Calculated properties

crystal  space group  method  remark  formation energy [eV/atom]  measured
strontium calcium cobalt sulfide (Sr₂CaCoS₆)  P2₁/c  r²SCAN+rVV10  -  -1.5  -
W3Si5C8  P3m1  PBEsol  -  0.2  -
In2S2Te  R3m  r²SCAN+D3(BJ)  -  -0.6  -
Ge₂Sn₂STe₃  Pmmm  AM05  -  -0.2  -
cesium thallium selenide (CsTlSe)  P4/nmm  PBEsol  -  -0.7  -
copper iron sulfide (CuFeS₂)  P4̄m2  WC  doubtful  -0.3  CuFeS2 (chalcopyrite, I-42d): formation enthalpy = -194.9 kJ/mol (298.15 K)
Ca2ScCu4Ge3  P-4m2  PBEsol  -  -0.4  -
C7Br5N  Pc  r²SCAN+rVV10  -  0.2  -
Ti-Ir-Co compound Ti₂IrCo  R3̄m  HSE06  -  -0.9  -
chalcopyrite CuBSe₂  -  SevenNet-l3i5 (machine-learned potential)  -  -0.1  -
Rh-Mg-Sn compound Rh₂Mg₂Sn  P3̄m1  PBEsol  -  -0.4  -
hafnium titanium oxide (HfTi₂O₆)  C2/m  mBEEF  doubtful: it includes the strain energy of another functional's geometry  -3.4  -